Calculated properties

Sn₂Ge₃Si₃ (space group Pm), -1.2% isotropic strain within the (001) plane
functional: DFT (r2SCAN)
longest distance from Sn to its first shell of neighbours: 2.633 Å
strain normal to the (001) plane: 0.503 %

copper cobalt tin selenide (Cu₂CoSnSe₄) (space group C2), +1% isotropic strain within the (001) plane
functional: DFT-PBE
longest distance from Sn to its first shell of neighbours: 2.649 Å
strain normal to the (001) plane: -0.822 %

LuGaSn (space group Imma)
functional: DFT-PBE
longest distance from Sn to its first shell of neighbours: 3.538 Å

calcium orthostannate (Ca₂SnO₄) (space group Pbam)
functional: DFT-PBE
longest distance from Sn to its first shell of neighbours: 2.172 Å